First-principles data

Ir in Fm-3m, interstitial B, most stable site, B next to 6 Ir, B taken from α-rhombohedral B / r2SCAN meta-GGA (remark: this method missed its lab check on heats of solution) / solution energy E_sol excluding zero-point energy: 0.94 eV
oxygen vacancy with incorporated fluorine near the interface between amorphous Al2O3 and the amorphous In3GaZn2O8 beneath it, within non-crystalline Al2O3, 0.4 Å from interface no. 1 / HSE06 hybrid DFT (remark: one site in one model; a lower structure may be missing; not checked against measurements) / energy required to remove the F atom to a free atom, with the Fermi level at the VBM of amorphous In3GaZn2O8: 2.34 eV / binding energy with respect to atomic F (positive = exothermic binding) at EF = EV + Eg/2 of amorphous In3GaZn2O8: 3.47 eV / binding energy of F relative to a free F atom (positive if bound), Fermi level at the CBM of amorphous In3GaZn2O8: 4.60 eV
tBuNH2 adsorbed on Si(100)-(2×1), with one Cl on each dimer atom, undissociated, 0.85 molecules/nm² / ωB97M-V//r2SCAN+rVV10 (remark: not checked against measurements; at best metastable, as a reacted form is lower in r2SCAN+rVV10) / adsorption energy E_ads (negative = exothermic): -0.31 eV
gas-phase reaction InMe2(hmds) → InMe2 + hmds, hmds: bis(trimethylsilyl)amido / a collision-limit estimate on PBE0-D3(BJ) (remark: not checked against measurements) / upper bound on log10(k∞/s⁻¹) at 200 °C: -16.0 / upper bound on log10(k∞/s⁻¹) at 300 °C: -9.6 / upper bound on log10(k∞/s⁻¹) at 400 °C: -5.1
rutile SnO2 in P42/mnm, In–vacancy defect pair (In_Sn–V_O), charge state +1 / r2SCAN meta-GGA / average Bader charge of 3 O atoms 3.2 Å from the defect center: -1.28 e / average Bader charge of 2 O atoms 3.8 Å from the defect center: -1.27 e / QTAIM charge of a single Sn atom 4.0 Å away from the defect centre: 2.59 e / QTAIM charge of a single O atom 4.1 Å away from the defect centre: -1.27 e / QTAIM charge of a single O atom 5.1 Å away from the defect centre: -1.29 e
monoclinic InGaZnO4 in P2/m, Sn–vacancy defect pair (Sn_In–V_In), Ga and Zn ordered in rows, charge -1, spin 1/2, on the In site with 6 O at a mean 2.19 Å and the In site with 6 O at a mean 2.19 Å, about C1 symmetry, nucleus: In with 6 O at 2.09 to 2.26 Å, 2.23 Å from the atom with the most spin / r2SCAN on HSE06 geometries / ¹¹⁵In nuclear quadrupole coupling constant: 146 MHz / spin-up minus spin-down electron count in the atom's Voronoi cell: -0.006 electrons
Al(EtCp) adsorbed on Al/Ir-terminated IrAl(110) / detailed balance with unit sticking on rev-vdW-DF2 (remark: this method missed its lab check on binding energies) / desorption rate constant at 200 °C, log10(k/s⁻¹): -18.9 / desorption rate constant at 300 °C, log10(k/s⁻¹): -12.5 / desorption rate constant at 400 °C, log10(k/s⁻¹): -8.0
atomic O adsorbed on Ru(0001) precovered with 1.3 dmpd per nm², 1.59 nm² cell, dmpd: 2,4-dimethylpentadienyl / rev-vdW-DF2 (remark: this method missed its lab check on clean surfaces) / formation energy w.r.t. H2O(g) + H2(g): -0.59 eV